Calculated properties

Compound & Symmetry & Case & Functional & Remark & Result \\
\hline
B in place of Al at the 180° domain wall on (10-10) in wurtzite AlN & - & the zigzag inversion boundary IDB*, charge 0, one defect per 93 Å² of wall, wall moving held flat & LDA on r²SCAN+rVV10 geometries & not checked against measurements & barrier for the wall to step through the defect (easier direction) 2.765 eV; barrier for the wall to step through the defect (harder direction) 2.803 eV; highest overall climb for the wall to pass the defect (easier direction) 3.113 eV; highest overall climb for the wall to pass the defect (harder direction) 3.114 eV; barrier for the same area of wall without the defect 2.976 eV \\
the reaction CH2CH* → CH2* + CH* on Si-terminated CoSi2(111) & - & - & r²SCAN+rVV10//rev-vdW-DF2 & not checked against measurements & reaction energy (each species adsorbed separately) 0.92 eV \\
hydrogenated amorphous silicon carbonitride (SiCN:H) with 39% H (modelled as Si36N22C28H54) & - & reaction Si-N + HBr → Si-Br + H-N of one molecule with one Si-N bond, at one 1.76 Å bond picked as typical, with the attacked Si bonded to 1 H, 1 N and 2 C, and the leaving N to 3 Si at angles of 106° and 117° to the bond & PBE0-D3(BJ) on r²SCAN+rVV10 geometries & not checked against measurements; the glass is a bond-switching model & energy of the molecule beside the bond before it reacts (relative to the free gas and the empty glass) 0.23 eV \\
interstitial H in a non-crystalline In-Ga-Zn mixed oxide (In:Ga:Zn = 4:2:3 by moles of metal) & - & Fermi level at the conduction band minimum, against ½H2 & HISS & a learned potential made the glass; the activation energy is too high, to judge by measurements & standard deviation over samples of the lowest formation energy plus long-range migration barrier (charge +1) 0.12 eV \\
Si$_2$H$_6$* → SiH$_3$SiH$_2$* + H* on the Si-terminated Mo$_3$Si(110) surface & - & - & rev-vdW-DF2 & not checked against measurements; an adsorbate has partly split & reaction energy (each species adsorbed separately) -0.41 eV \\
a-In–Ga–Zn–O with cation ratio In:Ga:Zn = 3:2:1 & - & Ga atom (bonded to 5 O; 3.18 Å from the defect) at interstitial H (charge +1; as a hydroxyl; nearest metals Ga at 2.4 Å, In at 2.6 Å, In at 2.9 Å, In at 2.9 Å and In at 3.1 Å) & HSE06 on r²SCAN geometries & such values missed their lab check; a learned potential made the glass; includes a lasting rearrangement of the glass & quadrupole coupling C_Q of ⁷¹Ga 3.4 MHz \\
Mg-Zr codoped zincblende AlN with 12.5% and 12.5% of the cations replaced, respectively & - & stress-free, one quasi-random Al36Mg6Zr6N48 cell & r2SCAN & not checked against measurements & energy relative to the wurtzite phase 55.6 meV per formula unit \\
one Ga atom on free-standing monolayer 1H-NbS2 with two S vacancies, one in each face and as close as they can be & - & - & rev-vdW-DF2 & the same calculation in r2SCAN+rVV10 missed its lab check & binding energy (at its deepest site, against the free atom, positive if bound) 3.06 eV; energy relative to the free atom (at the transition state for passing through) -1.68 eV; energy relative to bulk Ga (at its deepest site) -0.40 eV; energy relative to bulk Ga (at the transition state for passing through) 0.99 eV; energy relative to an adatom on the pristine sheet (at its deepest site) 0.37 eV; energy relative to an adatom on the pristine sheet (at the transition state for passing through) 1.75 eV \\
C$_2$H$_4$* -> CH$_2$CH* + H* on PtSi(011) with Si termination, in the b < a < c setting & - & - & r²SCAN+rVV10//rev-vdW-DF2 & the same calculation in rev-vdW-DF2 missed its lab check & activation barrier from the adsorbed reactant 1.75 eV; energy of the transition state relative to the gas-phase reactant -0.39 eV \\
amorphous Ga-Zn-O with Ga:Zn = 1:2 & - & O atom (bonded to 4 Zn; 3.19 Å from the defect) at an O vacancy holding two H (charge +2; as one H on metal and a hydroxyl; the missing O was bonded to 1 Ga and 3 Zn; nearest metals Ga at 1.9 Å, Zn at 1.9 Å, Zn at 2.1 Å, Zn at 2.8 Å and Zn at 3.3 Å) & r2SCAN & such values missed their lab check; a learned potential made the glass & quadrupole coupling C_Q of ¹⁷O 2.14 MHz; field-gradient asymmetry η 0.74 \\
CH$_2$CC* on Al-terminated Al$_3$Ti(110) & - & - & rev-vdW-DF2 & - & shortest bond from adsorbate C to surface Al 1.98 Å; shortest bond from adsorbate C to surface Ti 2.16 Å; longest C-C bond length within the adsorbate 1.42 Å; C-H bond length within the adsorbate 1.10 Å \\
amorphous HfO$_2$ surface with OH at an areal density of 6.7 nm⁻² & - & surface Hf atom (bonded to 6 O, and to N of the adsorbate; 3.2 Å below the adsorbate-free surface's top heavy atom) beside intact adsorbed NMe3, coverage 0.84 per nm² & r²SCAN+rVV10 & one small patch, and a learned potential made the glass & shortest bond length Hf-O 2.02 Å; longest bond length Hf-O 2.27 Å; bond length Hf-N (to the adsorbate) 2.56 Å \\
the reaction Si3H8* → SiH3SiH2SiH2* + H* on Si-terminated MnP-type RhSi(011) (axes b < a < c) & - & - & harmonic transition-state theory on RPBE//rev-vdW-DF2 & it probably has a faster way to split; no saddle, as the path falls straight to the products; the reactant is unbound in this method, so this means little & log10 of the forward rate constant in s⁻¹ (200 °C) 12.2; log10 of the forward rate constant in s⁻¹ (300 °C) 12.4; log10 of the forward rate constant in s⁻¹ (400 °C) 12.5 \\
cubic TiN (titanium nitride) & Fm-3m, no. 225 & freestanding 1.06-nm-thick (100)-oriented thin film, 5 atomic layers, 300 K, current along [011] & r2SCAN & not checked against measurements & ballistic conductance per width (Fermi level shifted by -0.2 eV) 16.3 G₀/nm; ballistic conductance per width (Fermi level shifted by -0.1 eV) 17.0 G₀/nm; ballistic conductance per width (Fermi level shifted by +0.1 eV) 17.6 G₀/nm; ballistic conductance per width (Fermi level shifted by +0.2 eV) 17.6 G₀/nm \\
gas-phase electron–SnH$_3$Cl collision process yielding the SnH$_2$Cl⁺ fragment ion, a neutral H atom and 2 free electrons & - & - & r²SCAN-D4//ωB97X-D3(BJ) & not checked against measurements & thermochemical threshold energy at 0 K 10.96 eV \\
cubic Pt-Al compound PtAl & P2$_1$3, no. 198 & freestanding 1.71-nm-thick (100)-oriented thin film, 14 atomic layers, both faces Al/Pt-terminated and cut 0.92 Å above the next Al/Pt layer & PBEsol on rescaled r²SCAN geometries & this method missed its lab check on elements' work functions & work function 4.51 eV \\
gas-phase reaction Ti(NH2)(NMe2)3 → Ti(NH2)(NMe2)2 + NMe2 & - & - & a collision-limit estimate on ωB97M-V//PBE0-D3(BJ) & not checked against measurements; unsure, as CCSD(T) disagrees & log10 of an upper bound on the high-pressure rate constant in s⁻¹ (200 °C) -14.3; log10 of an upper bound on the high-pressure rate constant in s⁻¹ (300 °C) -8.4; log10 of an upper bound on the high-pressure rate constant in s⁻¹ (400 °C) -4.2 \\
wurtzite GaN with Be on 25% of the cation sites and Sn on 25% of the cation sites & - & stress-free, one quasi-random Ga24Be12Sn12N48 cell & r2SCAN & the same calculation in r2SCAN+rVV10 missed its lab check & optical permittivity perpendicular to c 5.89; optical permittivity along c 6.05 \\
(2×1) phase of H-covered Si(001) & - & reaction SiHCl3(g) + H* → SiHCl2* + HCl(g) (exchange with a surface group; the two bonds swap partners) at a surface Ge atom next to Ge, 2.36 nm² cell & ωB97M-V//r²SCAN+rVV10 & not checked against measurements & activation barrier (from the adsorbed state) 2.01 eV; transition-state energy (relative to the separated reactants) 1.62 eV; reverse barrier (from the adsorbed products) 1.41 eV; overall barrier (largest rise from any state to a later one, desorption included) 2.01 eV \\
aqueous conversion of [GaF3(OH)(H2O)2]⁻ (octahedral, singlet) to [GaF3(OH)]⁻ (tetrahedral, singlet) & - & balanced by liquid water & PBE0-D3(BJ)/SMD//B3LYP-D4 with no outer waters & not checked against measurements & standard Gibbs energy change at 25 °C -46.4 kJ/mol \\
amorphous Ga-Zn-O with Ga:Zn = 5:1 & - & H atom (neighbours Ga at 1.56 Å (which has 4 O); nearest O at 2.55 and 2.58 Å) at interstitial H (charge -1; as H on metal; nearest metals Ga at 1.6 Å, Ga at 2.5 Å, Ga at 2.8 Å, Ga at 3.0 Å and Ga at 3.3 Å) & r2SCAN & such values missed their lab check, which had only other elements; a learned potential made the glass; usually not the lowest form at this charge & quadrupole coupling C_Q of ²H 0.072 MHz; field-gradient asymmetry η 0.09 \\
CrB-type NbB & Cmcm & averaged over orientations, single crystal with fully diffuse surfaces & RPBE + a Boltzmann size-effect model & not checked against measurements; its bulk resistivity comes from a calculation that missed its lab check & thin-film resistivity at 295 K (5 nm thick) 24.2 μΩ cm; thin-film resistivity at 295 K (10 nm thick) 17.6 μΩ cm; thin-film resistivity at 295 K (20 nm thick) 13.9 μΩ cm; thin-film resistivity at 295 K (50 nm thick) 11.6 μΩ cm \\
gaseous TaCl4(NEt2) & - & name: tetrachloro(diethylamido)tantalum & binary-encounter-Bethe (BEB) theory on Hartree-Fock orbitals with an ωB97M-V threshold & not checked against measurements; Hartree-Fock's electronic state may differ from DFT's & electron-impact ionization rate coefficient (Maxwellian electrons, kT = 2 eV) 4e-16 m³/s; electron-impact ionization rate coefficient (Maxwellian electrons, kT = 3 eV) 4e-15 m³/s; electron-impact ionization rate coefficient (Maxwellian electrons, kT = 5 eV) 3.1e-14 m³/s; electron-impact ionization rate coefficient (Maxwellian electrons, kT = 10 eV) 1.8e-13 m³/s \\
calcium- and silicon-codoped wurtzite GaN, with 8.33% and 8.33% of cation sites occupied, respectively & - & (0001) film at -2% biaxial strain, one quasi-random Ga40Ca4Si4N48 cell, single domain & LDA & the same calculation in r2SCAN+rVV10 missed its lab check & piezoelectric constant d33,f of a clamped film (along its normal) 1.36 pm/V \\